{"formula": "alpha-VTeO4", "xc": "r²SCAN+U+rVV10", "formation energy relative to the convex hull [meV/atom]": 15, "mass density [g cm⁻³]": 5.19, "E_form (SOC) [eV atom⁻¹]": -1.813}
{"formula": "hexagonal La3CuAu2In3", "sg": "P-62m, #189", "xc": "r2SCAN meta-GGA", "intensity reflection coefficient at 450 nm [%]": 47, "intensity reflection coefficient at 550 nm [%]": 59, "intensity reflection coefficient at 633 nm [%]": 59, "intensity reflection coefficient at 650 nm [%]": 59}
{"formula": "tetragonal Ba2AgRhO6", "sg": "I4/m, #87", "xc": "r2SCAN meta-GGA", "Ag 4d projected DOS at the Fermi level (states/eV per Ag atom)": 0.50, "Ba 5d projected DOS at the Fermi level (states/eV per Ba atom)": 0.011, "Rh 4d projected DOS at the Fermi level (states/eV per Rh atom)": 0.23, "O 2p projected DOS at the Fermi level (states/eV per O atom)": 0.18}
{"formula": "orthorhombic TiAuB", "sg": "Cmcm, #63", "xc": "r2SCAN meta-GGA", "bare conduction-electron plasma energy E_p [eV]": 4.38, "lowest principal unscreened plasma frequency [eV]": 2.50, "lowest volume plasmon energy E_p [eV]": 16.36, "solar energy absorption of an opaque layer [%]": 46, "daylight transmission at 10 nm thickness [%]": 24, "bandwidth of hyperbolic dispersion [eV]": 0.00}
{"formula": "orthorhombic Pt2Cu3Ga8", "sg": "Cmmm, #65", "xc": "r2SCAN meta-GGA", "NN Pt–Ga separation [Å]": 2.48, "NN Cu–Ga separation [Å]": 2.54}
{"formula": "rhombohedral K2NiRh3F12", "sg": "R-3m, #166", "xc": "r²SCAN+U", "saturation magnetisation μ_0M_s [T]": 0.041, "Fermi-level spin polarization [%]": -100}
{"formula": "rhombohedral Sr2Au6Ga3", "sg": "R-3c, #167", "xc": "r2SCAN meta-GGA", "ε_1 at 633 nm": -9.0, "optical dielectric constant (imaginary part, 633 nm)": 20}
{"formula": "monoclinic C6H18Si2Te", "sg": "C2/c, #15", "xc": "r²SCAN+rVV10", "mean Bader atomic volume of silicon [Å³]": 6.3, "mean Bader atomic volume of carbon [Å³]": 14.6, "mean Bader atomic volume of hydrogen [Å³]": 7.5, "mean Bader atomic volume of tellurium [Å³]": 51.5}
{"formula": "Ni3Cu3Al2", "sg": "Pmmm", "xc": "r2SCAN meta-GGA", "intensity reflection coefficient at 450 nm [%]": 53, "intensity reflection coefficient at 550 nm [%]": 55, "intensity reflection coefficient at 633 nm [%]": 61, "intensity reflection coefficient at 650 nm [%]": 63}
{"formula": "orthorhombic BaCo2In3", "sg": "Cmcm, #63", "xc": "r2SCAN meta-GGA", "occupation n_5p per Ba atom": 5.9, "DOS-weighted average of E − E_F over occupied Ba 5p states [eV]": -14.02, "occupation n_3d per Co atom": 7.8, "DOS-weighted average of E − E_F over occupied Co 3d states [eV]": -2.29, "occupation n_5s per In atom": 1.2, "DOS-weighted average of E − E_F over occupied In 5s states [eV]": -5.97}
{"formula": "monoclinic Ca3OTe2", "sg": "C2/c, #15", "xc": "r²SCAN+rVV10", "mean Bader atomic volume of calcium [Å³]": 14.3, "mean Bader atomic volume of oxygen [Å³]": 17.9, "mean Bader atomic volume of tellurium [Å³]": 50.2}
{"formula": "monoclinic Au5AlSn2", "sg": "C2/m, #12", "xc": "r2SCAN meta-GGA", "enthalpy of formation [eV atom⁻¹]": -0.08}